NbWB (Cmcm) by r2SCAN => 4d-projected electron count per Nb site in the occupied bands 4.2, centroid of the occupied Nb 4d PDOS (EF = 0) -3.27 eV, 5d-projected electron count per W site in the occupied bands 4.8, centroid of the occupied W 5d PDOS (EF = 0) -2.85 eV, 2p-projected electron count per B site in the occupied bands 2.5, centroid of the occupied B 2p PDOS (EF = 0) -4.50 eV
Ag5GaAl2 (Pbam, no. 55) by r2SCAN => 3p-projected electron count per Al site in the occupied bands 2.5, centroid of the occupied Al 3p PDOS (EF = 0) -3.75 eV
Mg2CdSeS2 (Cmc21, no. 36) by r2SCAN+rVV10 => 4d-projected electron count per Cd site in the occupied bands 10, occupied Cd 4d band centre relative to the VBM -7.16 eV, 4p-projected electron count per Se site in the occupied bands 5.3, occupied Se 4p band centre relative to the VBM -1.23 eV, 3p-projected electron count per S site in the occupied bands 5.4, occupied S 3p band centre relative to the VBM -1.73 eV
Sr2Cu3ZnGa4 (P-4m2) by r2SCAN => 4p-projected electron count per Ga site in the occupied bands 2.7, centroid of the occupied Ga 4p PDOS (EF = 0) -2.34 eV
C10H22Cl2N2O4 (P-1, no. 2) by r2SCAN+rVV10 => 2p-projected electron count per N site in the occupied bands 3.9, occupied N 2p band centre relative to the VBM -6.63 eV, 3p-projected electron count per Cl site in the occupied bands 5.2, occupied Cl 3p band centre relative to the VBM -2.26 eV
In6SnBi (P4/mmm, no. 123) by r2SCAN => 5s-projected electron count per In site in the occupied bands 1.4, centroid of the occupied In 5s PDOS (EF = 0) -4.41 eV, 5p-projected electron count per In site in the occupied bands 1.6, centroid of the occupied In 5p PDOS (EF = 0) -3.72 eV, 5s-projected electron count per Sn site in the occupied bands 1.6, centroid of the occupied Sn 5s PDOS (EF = 0) -6.53 eV
TiPd2Ag (P4/mmm, no. 123) by r2SCAN => 3d-projected electron count per Ti site in the occupied bands 2.7, centroid of the occupied Ti 3d PDOS (EF = 0) -2.64 eV, 4d-projected electron count per Pd site in the occupied bands 9.3, centroid of the occupied Pd 4d PDOS (EF = 0) -3.58 eV, 4d-projected electron count per Ag site in the occupied bands 9.8, centroid of the occupied Ag 4d PDOS (EF = 0) -5.03 eV
CaMnRhAs2 (I-4m2, no. 119) by r2SCAN => 4p-projected electron count per As site in the occupied bands 4.0, centroid of the occupied As 4p PDOS (EF = 0) -4.02 eV